Crystal & Symmetry & Method & Formation energy from the elements [eV atom⁻¹] \\
\hline
orthorhombic ZnSiAsP & I2$_1$2$_1$2$_1$ & r2SCAN+rVV10 & -0.3 \\
rhombohedral Ti$_8$C$_5$ & R-3m & PBEsol & -0.8 \\
CoTi2S4 & C2/m & r2SCAN & -1.3 \\
rhombohedral ThSc$_2$ & R-3m & r2SCAN & 0.0 \\
tetragonal CaPt$_2$Zn$_2$ & I4/mmm & r2SCAN+rVV10 & -0.7 \\
monoclinic TiTa$_4$S$_{10}$ & C2/m & r2SCAN & -1.2 \\
TlPSe2S & Immm & HSE06 & -0.3 \\
orthorhombic Zr$_3$SiO & Cmcm & r2SCAN & -1.6 \\